compound  symmetry  case  method  specific surface energy [J/m²]
ZnMg3S4 (2 3 0)  Pmn2_1, #31  -  r2SCAN+rVV10  0.70
AlPt8 (3 0 1)  I4/mmm, #139  -  DFT-r2SCAN  1.70
VMo  Cmmm  (021) surface  DFT-r2SCAN  3.22
Mo3Ti3B4 (0 1 1)  Amm2, #38  -  DFT-r2SCAN  3.58
Mg8Tl  C2/m  (001) surface  DFT-r2SCAN  0.55
Zn5Cu2Ru (3 2 1)  I4/mmm, #139  -  DFT-r2SCAN  1.36
Ag5Se3 (1 -1 0)  P-1, #2  -  DFT-r2SCAN  0.29
Ca32Ti7SnN32  P1  (111) surface  DFT-r2SCAN  1.23
CdCu2SiSe2S2 (1 0 0)  C2, #5  -  DFT-r2SCAN  0.33
GaNi4Fe3 (1 1 2)  I4/mmm, #139  -  DFT-r2SCAN  2.25
α-Pt3Nb (1 0 0)  -  -  DFT-r2SCAN  1.95
InPbLiO4 (0 0 1)  Imma, #74  -  r2SCAN+rVV10  1.13
Fe3Mn13 (0 1 3)  Amm2, #38  -  DFT-r2SCAN  1.88
Hf3Si2 (3 1 0)  P4/mbm, #127  -  DFT-PBEsol  2.38
kappa-phase Mo4Zr9B (10-10)  -  -  DFT-r2SCAN  2.01
Ga2NaGe2 (0 0 1)  Imm2, #44  -  r2SCAN+rVV10  0.78
LaSbO4 (1 1 0)  P2_1/c, #14  -  r2SCAN+rVV10  1.00
Co3CaSi2 (1 0 1)  Imma, #74  -  DFT-r2SCAN  1.80
Bi2Sr2S5 (0 1 3)  Pnma, #62  -  r2SCAN+rVV10  0.54
La2IrCu3  Pmmn  (121) surface  DFT-r2SCAN  0.96
Co9Lu2Ca (02-21)  R-3m, #166  -  DFT-r2SCAN  1.83
CrNi2S4 (1 2 1)  Imma, #74  -  DFT-r2SCAN  0.84
inverse Heusler GaCoFe2 (2 1 0)  -  -  DFT-r2SCAN  2.10
Ni2Zr6N (3 1 0)  C2/m, #12  no spin  DFT-r2SCAN  1.79